compound; symmetry; functional; mean density of states in a window of roughly ±0.4 eV centred on E_F [states/eV per atom]; G_VRH [GPa]; Young's modulus (Voigt–Reuss–Hill average) [GPa]; highest phonon frequency at q = 0 for the cell used in the calculation [1/cm]; alloy formation enthalpy from the I4mm parent compounds BaPtGe3 and SrPtGe3 [meV atom⁻¹]; Poisson's ratio (Voigt–Reuss–Hill average)
BaSrPt2Ge6; Amm2; GGA-PBEsol; 0.325; 42.67; 110.3; 239.2; 1.513; 0.292